Computed values

extra molybdenum atom in fluorosilicate glass (SiOF) with F content of 7%, charge 0, mean over cells' lowest sites by r2SCAN (remark: not checked against measurements; the glass is a bond-switching model; the glass settled further in some cells) -> insertion energy relative to bulk Mo 4.75 eV, E_sol vs. isolated Mo atom -0.86 eV
N(CH3)3/Rh(111) by rev-vdW-DF2 (remark: this method missed its lab check on binding energies) -> adsorption Gibbs free energy ΔG_ads(T, p) at T = 200 °C and p = 10 Pa, harmonic approximation -0.04 eV, adsorption Gibbs free energy ΔG_ads(T, p) at T = 300 °C and p = 10 Pa, harmonic approximation 0.22 eV, adsorption Gibbs free energy ΔG_ads(T, p) at T = 400 °C and p = 10 Pa, harmonic approximation 0.47 eV